DFT results

amorphous InGaZnO4 (a-InGaZnO4), In atom (with a share of the trapped electrons; neighbours O at 2.08, 2.10 and 2.11 Å; nearest metal In at 2.95 Å; 6.15 Å from the defect) at an O vacancy holding one H (charge -1; as H on metal; the missing O was bonded to 3 In; nearest metals In at 1.9 Å, In at 2.0 Å, In at 2.2 Å, Zn at 3.0 Å and In at 3.1 Å) / LAK on r2SCAN geometries (remark: such values missed their lab check, which had only other elements; a learned potential made the glass; it may ionize in a larger cell; metals trap two of the electrons, and in HSE06 such forms are almost never as stable as charge +1) / C_Q(¹¹⁵In): 136 MHz / asymmetry parameter of the nuclear quadrupole interaction: 0.16